Calculated properties

Crystal & Space group & Case & Theory & Remark & Result \\
\hline
PtMnSe4 & C2/m, No. 12 & - & r2SCAN & not the ground state; doubtful: it includes the strain energy of another functional's geometry & formation enthalpy -0.54 eV per atom \\
Ga2GeBi & I-42d & (110) surface, 10.6 Å film & r2SCAN+SOC & - & E_vac − E_F 4.39 eV \\
ScZrIrAg & F-43m & neutral Ir vacancy, 32-atom cell & PBEsol & - & DOS near E_F (about ±0.4 eV) 0.804 states/eV per atom \\
Hf3C2Sb & P63/mmc, No. 194 & - & r2SCAN+SOC & - & DOS near E_F (about ±0.4 eV) 0.329 states/eV per atom \\